First-principles data

With PBEsol+DMFT, we obtain for tetragonal FeIr$_2$Al$_4$ (P4/mmm) a long-time d-shell moment in the paramagnet (maximum over sites) of 0.211 μ_B, a largest instantaneous d-shell magnetic moment of 1.609 μ_B and a mass enhancement m*/m of 1.190. Calculations on tetragonal WRhNi$_2$ (P4/mmm) (on the lattice of TaRhNi2) with r2SCAN yield a longitudinal wave speed c$_L$ in a polycrystal of 5.288 km s⁻¹, a shear sound speed (polycrystalline) of 2.620 km s⁻¹ and a Debye characteristic temperature from elastic data of 373.7 K. With PBEsol, we obtain for NiAgCuAl (Pmmm) (+3% biaxial strain in the (001) plane) (remark: doubtful) a strain energy E$_s$ of 13.01 meV per atom. With vdW-DF2, we obtain for TaSn3S2Se6 (P3m1) (at 4.5 GPa) a N(E) within ~0.4 eV of E$_F$ of 0.205 states/eV per atom. With LDA (VWN), we obtain for tetragonal PbTaNO$_2$ (P4/mmm) (on the lattice of BaTaNO2) a directionally averaged hole effective mass (harmonic mean) of 0.356 mₑ. Calculations on rhombohedral Ti$_3$Co$_4$Rh (R$\bar{3}$m) with r2SCAN yield an elastic tensor component C$_{33}$ of 331.3 GPa, an elastic tensor component C$_{44}$ of 56.66 GPa, a Hill-averaged Poisson ratio of 0.367, a longitudinal wave speed c$_L$ in a polycrystal of 6.041 km s⁻¹, a shear sound speed (polycrystalline) of 2.772 km s⁻¹ and a Debye characteristic temperature from elastic data of 401.1 K. With r2SCAN, we obtain for triclinic Sr$_3$Au$_2$Sn$_3$Pb (P1) (P1 order with 50% unlike pairs) (remark: doubtful: this method may have relaxed the cell to another structure than the given one) an enthalpy of formation of -0.69 eV atom⁻¹. With r2SCAN, we obtain for tetragonal sodium lanthanum titanate (P4/mmm) a D$_{calc}$ of 5.019 g cm⁻³, a mean distance to the closest neighbouring atom of 2.084 Å, a unit cell dimension a of 3.866 Å, a lattice constant c of 7.827 Å and a ⟨d⟩ from the Ti site to its 6 NNs of 1.948 Å.